First-principles data

[optB88-vdW//rev-vdW-DF2] AlI2 adsorbed on an aluminum-terminated γ-TiAl(110) slab (remark: the same calculation in rev-vdW-DF2 missed its lab check): reaction energy of formation from solid aluminum, gaseous HI and gaseous H2 = -3.76 eV
[DD-PBE0] N_O in low-density a-InGaZnO4 (5.53 g/cm³), E_F = E_C, μ = ½E(N2) and ½E(O2), site with original d(O–Ga) = 1.86 Å, d(O–Zn) = 1.96 Å, d(O–In) = 2.11 Å (remark: a learned potential made the glass; not checked against measurements, and a related check on crystals missed; a single hole may be bound too weakly; one site in one model): formation energy in charge state 0 = 4.48 eV
[HISS] F interstitial in amorphous In-Zn-O (In:Zn = 1:5), fluoride bridging three Zn atoms when the charge is -1, Zn–F bonds 1.99 Å, 2.01 Å and 2.17 Å long, E_F at the conduction band bottom, F chemical potential taken from ½F2 (remark: a learned potential made the glass; not checked against measurements; one site in one model; includes a lasting rearrangement of the glass): formation energy in charge state -1 = -4.28 eV
[rev-vdW-DF2] BN adsorbed on Ru(0001) (remark: this method missed its lab check): ΔE_form with BH3, NH3 and H2 gases as the energy reference = -1.20 eV
[RPBE//rev-vdW-DF2] W((CH3)3CN)2(CH3NCH2)(N(CH3)2) adsorbed on W(110) (remark: the same calculation in rev-vdW-DF2 missed its lab check): ΔE_form (ref. W(s), CH4(g), NH3(g), H2(g)) = 11.59 eV
[RPBE//rev-vdW-DF2] chain-C6 adsorbed on Si-terminated TaSi2(10-12), chain-C6: a chain of bare carbon atoms (remark: the same calculation in rev-vdW-DF2 missed its lab check): formation energy relative to CH4(g) and H2(g) = 10.81 eV
[rev-vdW-DF2] atomic N adsorbed on N-terminated ε-TaN(10-11) (remark: this method missed its lab check): formation energy relative to NH3(g) and H2(g) = -0.71 eV
[HISS] N_O defect in a-In-Ga-Zn-O with a cation ratio of In:Ga:Zn = 2:1:1, O site with bonds to Ga (1.86, 1.90 Å) and In (2.05 Å) before defect formation, ε_F at the CBM, μ = ½E(N2) and ½E(O2) (remark: a learned potential made the glass; not checked against measurements, and a related check on crystals missed; one site in one model): formation energy in charge state +1 = 6.18 eV, formation energy in charge state -1 = 3.95 eV